Compound; Space group; Case; Method; Remark; Result
Mg2ZrTe4; Cmmm; -; r2SCAN+rVV10; -; volume 29 Å³ per atom
ordered Mg0.5Hg0.5O; R-3m; (01-12)-oriented surface; r2SCAN+rVV10; -; "semilocal ionisation energy 6.08 eV; semilocal electron affinity 3.76 eV"
Ag2Lu5Na3O10; R-3m; helium interstitial defect (He_i); r2SCAN; in a cell of 60 atoms; "binding energy of one added He atom -0.89 eV; volume that one added He atom takes up 2.7 Å³"
CrN4VZr2; P63/mmc; -; r2SCAN; -; "largest atomic moment 2.18 μB; magnetisation 0.14 T; size of the spin polarisation at Fermi level 77 %; lead of parallel spins over the best other order -21 meV per magnetic atom"
Ba4Ge19Zn4; R3c; (21-31)-oriented surface; r2SCAN; may be polar; surface energy 0.8 J/m²
CuSb; P-3m1; -; r2SCAN; -; volume 22 Å³ per atom
OsRuTe4; P212121; -; r2SCAN+rVV10; -; formation energy -0.3 eV per atom
AsSe2SiZr2; P21/m; (0 0 1)-oriented surface; r2SCAN; -; work function 4.7 eV
As2HfO7; Pa-3; -; r2SCAN; -; net magnetic moment 0.0 μB per atom
Ba2O6TaZn; Fm-3m; -; r2SCAN; -; "shear modulus 55 GPa; Young's modulus 144 GPa"
Ir3RhSi2; P-4m2; (1 0 3)-oriented surface; r2SCAN; -; surface energy 2.3 J/m²
VBO4; I41/amd; -; r2SCAN; -; bulk modulus 280 GPa